DFT results

We ran r²SCAN+rVV10 with HSE06 band edges on Fm-3m Ag(111) on I4/m CsAgO(101) (remark: this method failed a lab check: a barrier's change between two metals on one substrate) and found that its n-type Schottky barrier height is 0.593 eV and its p-type Schottky barrier height is 2.14 eV. We ran r²SCAN+rVV10 with HSE06 band edges on MgBr2 on SbI3 (remark: this method failed a lab check: barrier for holes) and found that its VBO (SbI3 − MgBr2) is 1.60 eV. When cubic CdS(100) with a PrScO3(101) overlayer, fit 2 is calculated with r²SCAN+rVV10, the work of separation is 1.22 J/m^2, the shortest interatomic distance across the interface is 2.14 Å and the interface dipole (ID) is -0.869 eV. When MgF2(100) with a TiC(100) overlayer is calculated with r²SCAN+rVV10, the shortest interatomic distance across the interface is 2.10 Å and the interface dipole (ID) is -0.899 eV. We ran r²SCAN+rVV10 on rhombohedral Al2O3(0001) with a Ge2Sb2Te5(0001) overlayer and found that its work of separation is 0.428 J/m^2, its shortest interatomic distance across the interface is 2.98 Å and its interface dipole (ID) is -0.675 eV. When the TiS2–ML α-In2Se3 (tetrahedral In down) interface is calculated with r²SCAN+rVV10 with HSE06 band edges (remark: this method failed a lab check: a barrier's change between two contacts, against spectra), the n-type Schottky barrier height is 1.32 eV and the p-type Schottky barrier height is 0.221 eV. We ran r2SCAN on Si(001) contacted by W and found that its interfacial energy is 1.58 J/m^2. When the (310) surface of Ti8W7 (P42/mnm) is calculated with r2SCAN, the surface energy σ is 2.65 J/m^2. When the MgF2(101)/SnO2(101) heterointerface, fit 2 is calculated with r²SCAN+rVV10 with HSE06 band edges, the VBO (MgF2 − SnO2) is -2.65 eV and the CBO (MgF2 − SnO2) is 4.13 eV. When InAlAs2(110) contacted by Cr is calculated with r2SCAN, the interfacial energy is 1.49 J/m^2. When ZnTe(110) with an Al(111) overlayer is calculated with r²SCAN+rVV10, the shortest interatomic distance across the interface is 2.55 Å and the interface dipole (ID) is -0.286 eV. We ran r²SCAN+rVV10 on R-3c Cr2O3(01-12) on R-3c Al2O3(01-12), fit 2 and found that its work of separation is 4.13 J/m^2, its shortest interatomic distance across the interface is 1.86 Å and its interface dipole (ID) is -0.223 eV.